Computed values

Q: What does r²SCAN+rVV10 give for C6H7NO2 (P-1)?
A: The distance to the next valence band is 0.19 eV.

Task: estimate the r²SCAN+rVV10 result for InPO3 (P-421c).
Answer: distance to the next valence band 0.00 eV

Task: estimate the r2SCAN result for Ba3Ti2O7 (Fmm2, #42).
Answer: distance to the next valence band 0.01 eV

Q: What does r2SCAN give for CaTiN2 (Pmmn)?
A: The distance to the next valence band is 0.03 eV.

Task: estimate the r²SCAN+rVV10 result for CsRbPdS2 (Imm2, #44).
Answer: distance to the next valence band 0.59 eV

Q: What does r2SCAN give for CaSi7N10 (Pc)?
A: The distance to the next valence band is 0.00 eV.

Task: estimate the r2SCAN result for Cu2ZrTeSe2 (C2/m, #12).
Answer: distance to the next valence band 0.14 eV

Q: What does r²SCAN+rVV10 give for Mg2PbBi2 (P-3m1)?
A: The distance to the next valence band is 0.11 eV.

Task: estimate the r²SCAN+rVV10 result for C8H7N3O2 (P-1, #2).
Answer: distance to the next valence band 0.19 eV

Q: What does r²SCAN+rVV10 give for C7H10OS4Si (P-1, #2)?
A: The distance to the next valence band is 0.01 eV.

Task: estimate the r²SCAN+rVV10 result for FrTlBr2 (R-3m).
Answer: distance to the next valence band 0.74 eV

Task: estimate the r2SCAN result for ScAl7N8 (Cm).
Answer: distance to the next valence band 0.03 eV

Q: What does r²SCAN+rVV10 give for C12H14Cl2O5S (P-1, #2)?
A: The distance to the next valence band is 0.05 eV.

Task: estimate the r²SCAN+rVV10 result for Cs2TbYS4 (P-3m1, #164).
Answer: distance to the next valence band 0.00 eV

Q: What does r²SCAN+rVV10 give for KYSe2 (R-3m, #166)?
A: The distance to the next valence band is 0.00 eV.

Q: What does r²SCAN+rVV10 give for ZnIn2SnCl6 (P1)?
A: The distance to the next valence band is 0.45 eV.

Q: What does r2SCAN give for ordered Cs0.8K0.2F (I4/m, #87)?
A: The distance to the next valence band is 0.00 eV.

Task: estimate the r2SCAN result for Y2GeO5 (P2_1/c, #14).
Answer: distance to the next valence band 0.00 eV

Q: What does r²SCAN+rVV10 give for PbYSbI2 (P3m1, #156)?
A: The distance to the next valence band is 0.22 eV.

Task: estimate the r²SCAN+rVV10 result for Ag5AsSe4 (P1, #1).
Answer: distance to the next valence band 0.37 eV

Task: estimate the r²SCAN+rVV10 result for Sr8Sb5Br (I-4).
Answer: distance to the next valence band 0.00 eV

Task: estimate the r²SCAN+rVV10 result for C5H13N3O3 (P-1, #2).
Answer: distance to the next valence band 0.02 eV

Task: estimate the r2SCAN result for Na2BeSnAs2 (P3m1, #156).
Answer: distance to the next valence band 0.00 eV

Task: estimate the r2SCAN result for K2TiSi6O15 (P2_1, #4).
Answer: distance to the next valence band 0.00 eV